Calculated properties

r2SCAN meta-GGA gives Ru2WZn in #225 a formation energy of -0.17 eV/atom. HSE06 hybrid DFT gives AsLiSr in #62 a formation energy of -1.14 eV/atom. r2SCAN meta-GGA gives AuCu3-type Tl3Y a formation energy of -0.30 eV/atom. r²SCAN+rVV10 predicts that Ba5Bi2S6Te2 in #164 has a formation energy of -1.73 eV/atom. r²SCAN+rVV10 gives BaGeSe3 in #64 a formation energy of -1.18 eV/atom. r²SCAN+rVV10 predicts that AgAs2S6V in #1 has a formation energy of -0.32 eV/atom. r2SCAN meta-GGA predicts that Hf2InMo in #123 has a formation energy of -0.27 eV/atom. r2SCAN meta-GGA gives K2NaAlF6 in Fm-3m a formation energy of -3.47 eV/atom.